1. Rb2AuCuTe2 (space group C2/m), (100) surface, 8.0 Å film: HSE06+BSE E_B of the lowest-lying direct exciton 1.006 eV, photon energy of the first optically allowed exciton resonance 1.319 eV
2. PdNi2P, (010) film, about 8 Å thick (on the ordered crystal's own axes), with Rh for the outermost Pd: DFT-PBEsol average nearest-neighbor distance 2.240 Å, thickness excluding van der Waals radii 6.812 Å, nearest-neighbor distance between a substituted site and the rest of the film 2.259 Å
3. Heusler LiNi2Ge (space group Fm-3m), Cu substituting for Ni, 1 in 16: DFT-r2SCAN a-axis lattice constant 5.629 Å, ⟨d_NN⟩ (dopant site, 8-fold coordination) 2.455 Å, change in average atomic volume 0.664 %
4. Ti3Te2 (space group I4/mmm): r2SCAN+D3(BJ) calculated band gap 0.00 eV